DFT results

AlAgGe [F-43m] / DFT (LDA) / lowest zone-centre optic mode frequency (negative when imaginary) 118.9 cm⁻¹
ZrS2Br2 [C2/m], +2% biaxial strain in the (001) plane / PET-OMat-S+D3(BJ) (machine-learned potential) / lowest zone-centre optic mode frequency (negative when imaginary) 59.08 cm⁻¹
Ga5InP3As3 [P3m1], at the lattice parameters of InGa5P3Sb3 / DFT (PBEsol) / lowest zone-centre optic mode frequency (negative when imaginary) 37.56 cm⁻¹
cubic perovskite MgCsCl3 / DFT (LDA) / lowest zone-centre optic mode frequency (negative when imaginary) 87.33 cm⁻¹
ZnMoN2 [P63/mmc], -1.5% biaxial strain in the (10-10) plane / hybrid DFT (HSE06) / lowest zone-centre optic mode frequency (negative when imaginary) 84.85 cm⁻¹
VCu2AgSe4 [P-42m] / PBEsol+U / lowest zone-centre optic mode frequency (negative when imaginary) 49.40 cm⁻¹
Zr2Mg3 [R-3m], +3% equibiaxial strain in (0001) / EAM (force field) / lowest zone-centre optic mode frequency (negative when imaginary) 65.48 cm⁻¹
Pt2Si [I4/mmm], +2.4% biaxial strain in the (100) plane, other dimensions held / HSE12 / lowest zone-centre optic mode frequency (negative when imaginary) 123.1 cm⁻¹